Computed values

CsN3O4(110) slab in Pca21, no. 29, top layer Cs, then O and Cs by DFT-r2SCAN → surface relaxation Δz of the outer Cs atoms (relative to the slab center, outward positive) -0.29 Å
La3Ir0.25Ta0.75O7 in Cmcm, no. 63, random-alloy phase by DFT-r2SCAN → average iridium–oxygen nearest-neighbour (NN) separation 1.98 Å, average tantalum–oxygen nearest-neighbour (NN) separation 2.00 Å
2H-MoS2, C–Re complex (C_S–Re_Mo) by DFT-HSE06 (remark: the donor level of Re_Mo is probably too deep) → association energy for p-type limit, EF = Ev (positive if bound) 0.19 eV, association energy for EF = Ev + Eg/2 (positive if bound) 0.71 eV, association energy for n-type limit, EF = Ec (positive if bound) 0.78 eV, association energy for neutral defects (positive if bound) 1.08 eV
ordered Sb2Se1.5S1.5(001) slab in P21/m, no. 11, top layer Se, then Sb and S, from the bulk band edges by r2SCAN+rVV10 → electron affinity (EA) 4.25 eV